DFT results

aqueous oxidation of the Si-H bond of an edge SiH-H group on an H-capped ten-atom silicon cage modelling the Si(100) face, by H2O2 with NH3, 3 extra waters included explicitly, relative to the preassociated etchant at 1 M, multistep oxidation path by ωB97M-V/C-PCM//B3LYP-D4 (remark: this method missed its lab check; probably too high, as this functional overestimates saddles with a long O-O bond) => Gibbs energy at 25 °C of the second activated complex (formation of H–O, scission of Si–H and O–O, transfer of hydrogen) taking the separated reactants as zero 115.6 kJ mol⁻¹
a-InGaZnO4 surface at a coverage of 6.9 OH/nm², band of the O-H stretch of OH bonded to In and Zr (mixed with the O-H stretch of OH bonded to Ga; one mode per cell) at the reacting site after the step O-ZrCl3* + H2O → O-ZrCl2(OH)* + HCl (earlier: ZrCl4 binds at O-H and loses Cl as HCl), slab model with a cell area of 1.2 nm² by DFT-PBEsol (remark: not checked against measurements; one small patch, and a learned potential made the glass; other bonds also changed, which the equation doesn't show; the product may have lower forms; rough, from few k-points) => absolute IR intensity A per cell (E ∥ surface, both directions summed) 92 km/mol
amorphous SiO2 with a surface OH concentration of 4.1 × 10¹⁴ cm⁻², etch step (*O)3SiF + HBr(g) → (*O)2SiBrF + *OH (HBr breaking the Si-O back bond), site: Si, initial bonds: F 1.58 Å, O 1.60 Å, O 1.61 Å, O 1.63 Å, bond broken: 1.63 Å, cell area: 1.45 nm² by r²SCAN+rVV10 (remark: one patch of a glass that a learned potential made; one site of one small amorphous model; the reference surface relaxed to a lower form; the surface is metastable, as it has a lower form; so low a frequency is only rough) => lower-bound value of the transition structure's imaginary frequency 65 cm-1
Si2CN4 (space group Aea2), Ti on C's site by r²SCAN with HSE06 band edges (remark: less sure for a partly filled d or f shell; a charge may not be stable; the carriers may be the host's own; the host's gap may be too narrow; this method missed its lab check) => (+2/+1) double donor level above the valence band 0.01 eV, (+2/+1) double donor level below the conduction band 5.76 eV
Si0.5Ge0.5(100)-p(2×2) buckled-dimer surface, no adsorbates, etch step ClF3(g) → ClF (near the surface, with no covalent bond to it) + F (on 1 Ge) + F (on 1 Si) (ClF3 breaking its Cl-F bond), lateral cell size: 1.22 nm² by r²SCAN+rVV10 (remark: its k-points omit Γ, so the gap may be too wide; one random arrangement of the alloy) => E_HOMO (slab, before reaction, vs. vacuum) -5.29 eV, slab LUMO energy vs. vacuum before the reaction step -4.72 eV
interstitial H near the HfO2/Ga-terminated GaAs(001) interface, 2.5 Å into the GaAs from interface 2, the lower cation-terminated (001) face of GaAs against HfO2, bonded to 1 As at charge +1, bonded to 1 Ga at charge -1 by TASK (remark: one site in one model; a metastable level in HSE06; the same calculation in HSE06 missed its lab check) => ε(+1/0) − E_VBM, GaAs 1.08 eV
bare (110)-oriented Mo, band of the antisymmetric deformation of CH3 bonded to Al (2 modes per cell) at the reacting site after the step AlMe2(OiPr) → AlMe(OiPr)* + Me*, slab model with a cell area of 1.1 nm² by DFT-PBEsol (remark: not checked against measurements; the product may have lower forms) => infrared band strength per cell for out-of-plane polarisation 0.5 km/mol
monoclinic ZrO2 (space group No. 14), As substituting for O (AsO), O_3c site, defect charge +5, As relaxed to an interstitial-like position next to the vacated site, n_def = 1×10²⁰ cm⁻³, without scattering by free carriers, axis convention a < b < c by r²SCAN + T-matrix and Boltzmann transport (remark: this method missed its lab check on dopants that give free carriers; the defect's scattering is probably a little low; the host's anharmonic force constants fit less well than usual) => lattice thermal conductivity κ_lat in the [100] direction at room temperature 7.10 W/(m K), lattice contribution to the thermal conductivity along [010] at room temperature 7.76 W/(m K), κ_lat normal to the ab plane at room temperature 6.32 W/(m K)
clean dimer-reconstructed Si(001)-2×1, four dimers per supercell, neutral Bi atom on Si's site, 1.18 nm² simulation cell by rev-vdW-DF2//r²SCAN+rVV10 (remark: r2SCAN+rVV10 missed its lab check; includes a rearrangement of the surface) => E_seg, 9th → 3rd layer, under a dimer row (negative if favorable) -0.36 eV, segregation energy to the 4th atomic layer from the 9th, under a dimer row (negative = energetically favored) -0.40 eV
In adatom on free-standing monolayer GaSe by DFT-HSE06 (remark: such sites, shapes and spins missed their lab check) => net spin magnetic moment (q = +1) 0.0 Bohr magnetons, d_min(In–Se) in charge state +1 3.18 angstrom, vertical distance of In above the outermost atomic plane, charge +1 2.31 angstrom, In Bader charge, charge state +1 0.73 e, net spin magnetic moment (q = 0) 1 Bohr magnetons, d_min(In–Se) in charge state 0 3.14 angstrom
adsorbate-free Pd (111) facet, O atom (bonded to Ru) of intact adsorbed RuO4, θ = 0.95 nm⁻² by PBEsol ΔSCF on r²SCAN+rVV10 geometries (remark: not checked against measurements; a charge-transfer final state, so the main line may lie higher) => O 1s BE shift (after adding the work function of the surface without adsorbates, reference: O attached to Ru in RuO4 vapor) -4.76 eV
H:Si(001)-2×1, band of the bend of GeH bonded to three Si (2 modes per cell) at the reacting site before the step BH3(g) + H* → BH2* + H2(g) (at a surface Ge atom next to Si), slab model with a cell area of 2.4 nm² by rev-vdW-DF2 (remark: not checked against measurements) => infrared band strength per cell for out-of-plane polarisation 0.1 km/mol